Simulation summary

When P-doped SiGe (F-43m, 3.7×10²⁰ cm⁻³, 1.56% of Ge sites substituted) (periodically doped ordered alloy, neutral impurities, r2SCAN cell parameters from before doping, excluding SOC) is calculated with r²SCAN (remark: not checked against measurements), the ratio of free-electron concentration to dopant concentration is 1.

We ran LAK on r2SCAN geometries on In2O3 (cubic, Ia-3) with a substitutional Cl content of 9.5×10²⁰/cm³ (2.08% of O lattice sites) (regularly spaced neutral dopants, constrained to the pristine r2SCAN cell, no SO coupling) (remark: not checked against measurements) and found that its ratio of free-electron concentration to dopant concentration is 1.

When Ge (Fd-3m) with P on 1.56% of the Ge sites (6.8×10²⁰ cm⁻³) (periodic array of neutral dopants, at the undoped r2SCAN lattice, no spin-orbit coupling, conduction band edge taken at L) is calculated with HSE06 on r2SCAN geometries (remark: not checked against measurements), the ratio of free-electron concentration to dopant concentration is 1.

When GaN (P63mc) with Ge on 6.25% of the Ga sites (2.7×10²¹ cm⁻³) (periodic array of neutral dopants, at the undoped r2SCAN lattice, no spin-orbit coupling) is calculated with LAK on r2SCAN geometries (remark: not checked against measurements), the ratio of free-electron concentration to dopant concentration is 1.

When 7.6×10²⁰ cm⁻³ Sb-doped SiC (polytype 3C, F-43m, C-site dopant fraction 1.56%) (regularly spaced neutral dopants, constrained to the pristine r2SCAN cell, no SO coupling) is calculated with LAK on r2SCAN geometries (remark: not checked against measurements), the ratio of free-electron concentration to dopant concentration is 1.

When ZnO:Zr (P6₃mc) with [Zr] = 5.9×10²⁰ cm⁻³ (1.39% of Zn sites) (regularly spaced neutral dopants, constrained to the pristine r2SCAN cell, no SO coupling) is calculated with LAK on r2SCAN geometries (remark: not checked against measurements), the ratio of free-electron concentration to dopant concentration is 2.

When heavily sulfur-doped InP (F-43m, 1.2×10²¹ dopant atoms/cm³ on 6.25% of the phosphorus sites) (non-SOC calculation, ordered array of charge-neutral dopants, undoped r2SCAN+rVV10 cell parameters) is calculated with TASK on r2SCAN geometries (remark: not checked against measurements), the ratio of free-electron concentration to dopant concentration is 1.

When In2O3 (cubic, Ia-3) with a substitutional F content of 9.5×10²⁰/cm³ (2.08% of O lattice sites) (regularly spaced neutral dopants, constrained to the pristine r2SCAN cell, no SO coupling) is calculated with HSE06 on r2SCAN geometries (remark: not checked against measurements), the ratio of free-electron concentration to dopant concentration is 1 and the calculated undoped host band gap is 2.587 eV.

When 4H-SiC (P63mc) with P on 6.25% of the Si sites (3.0×10²¹ cm⁻³) (periodic array of neutral dopants, site beside 4 C (quasi-cubic), at the undoped r2SCAN lattice, site symmetry 3m, no spin-orbit coupling) is calculated with LAK on r2SCAN geometries (remark: not checked against measurements; another form is close in energy, and other methods may prefer it), the ratio of free-electron concentration to dopant concentration is 1.

When SiGe (F-43m) with P on 3.12% of the Ge sites (7.3×10²⁰ cm⁻³) (ordered alloy, periodic array of neutral dopants, at the undoped r2SCAN lattice, no spin-orbit coupling) is calculated with r²SCAN (remark: not checked against measurements), the ratio of free-electron concentration to dopant concentration is 1.

We ran LAK on r2SCAN geometries on Si3Ge (P-4m2) with As on 3.12% of the Ge sites (3.8×10²⁰ cm⁻³) (ordered alloy, periodic array of neutral dopants, at the undoped r2SCAN lattice, no spin-orbit coupling) (remark: not checked against measurements) and found that its ratio of free-electron concentration to dopant concentration is 1.

When heavily As-doped 4H-SiC (P6_3mc) with 2.08% substitution on the Si sublattice (1.0×10²¹ cm⁻³) (periodic supercell, dopant charge state q = 0, k site next to 4 C, undoped r2SCAN cell parameters, site point group 3m, SOC not included) is calculated with TASK on r2SCAN geometries (remark: not checked against measurements; another form is close in energy, and other methods may prefer it), the ratio of free-electron concentration to dopant concentration is 1.

We ran LAK on r2SCAN geometries on β-Ga2O3 (C2/m) with Sn on 1.67% of the Ga sites (6.3×10²⁰ cm⁻³) (periodic array of neutral dopants, site beside 6 O, at the undoped r2SCAN lattice, site symmetry m, no spin-orbit coupling) (remark: not checked against measurements) and found that its ratio of free-electron concentration to dopant concentration is 1.

When 4.5×10²⁰ cm⁻³ Te-doped SiC (polytype 3C, F-43m, C-site dopant fraction 0.926%) (regularly spaced neutral dopants, constrained to the pristine r2SCAN cell, no SO coupling) is calculated with TASK on r2SCAN geometries (remark: not checked against measurements), the ratio of free-electron concentration to dopant concentration is 2.

We ran TASK on r2SCAN geometries on W-substituted R3m InGaZnO4 (In-site fraction 6.25%, dopant density 7.7×10²⁰ cm⁻³) (crystal with Ga and Zn in separate layers, periodic array of neutral dopants, at the undoped r2SCAN lattice, site symmetry 3m, no spin-orbit coupling) (remark: not checked against measurements; one dopant per cell can't show mixed charge states; dopant states pin the Fermi level, so the carrier count is an estimate) and found that its ratio of free-electron concentration to dopant concentration is 0.25.

When β-Ga2O3 (C2/m) with W on 1.67% of the Ga sites (6.3×10²⁰ cm⁻³) (periodic array of neutral dopants, site beside 6 O, at the undoped r2SCAN lattice, site symmetry m, no spin-orbit coupling) is calculated with r²SCAN (remark: not checked against measurements; one dopant per cell can't show mixed charge states; dopant states pin the Fermi level, so the carrier count is an estimate), the ratio of free-electron concentration to dopant concentration is 0.24.